Computed values

| formula | method | electrons' drift velocity at breakdown [10⁷ cm/s] |
|---|---|---|
| 3 um of 2H-AlN at a doping level of 1E16/cm3 | PBE electron-phonon scattering with PBE bands corrected to HSE06, in an energy-diffusion equation | 0.745 |
| 0.92-µm-thick GaAs layer doped at 1 × 10¹⁵ cm⁻³ | PBE phonon scattering with HSE06-matched bands in an energy-diffusion equation | 0.512 |
| 1.05-µm-thick GeSi layer doped at 1 × 10¹⁵ cm⁻³ | PBE phonon scattering with HSE06-matched bands in an energy-diffusion equation | 0.795 |
| 10 um, 2E15/cm3 doped 4H-C drift region | PBE electron-phonon scattering with PBE bands corrected to HSE06, in an energy-diffusion equation | 1.34 |
| 0.7-µm-thick Al$_{3}$InAsP$_{3}$ layer doped at 1 × 10¹⁵ cm⁻³ | PBE phonon scattering with HSE06-matched bands in an energy-diffusion equation | 0.625 |
| 20 µm thick 3C-AlN layer doped at 2 × 10¹⁵ cm⁻³ | PBE electron-phonon scattering with PBE bands corrected to HSE06, in an energy-diffusion equation | 0.921 |
| InP layer with thickness d = 1.4 µm and doping N = 2·10¹⁶ cm⁻³ | PBE phonon scattering with HSE06-matched bands in an energy-diffusion equation | 0.545 |